Simulation summary

## Li/1T-HfS₂ monolayer with one upper-face S monovacancy (one Li atom, no substrate), landing site when arriving from above
r2SCAN+rVV10 results
remark: this method missed its lab check
height above the sheet's mid-plane: 2.44 Å

## Si(110) surface with all other surface sites capped by H, reaction SiCl4(g) → SiCl3* + Cl* (dissociative adsorption) at two top atoms that surface each other across a trough (bare Si and bare Si), 1.25 nm² surface cell
r2SCAN+rVV10 results
length of the new Si-Si bond in the product: 2.39 Å
length of the new Cl-Si bond in the product: 2.08 Å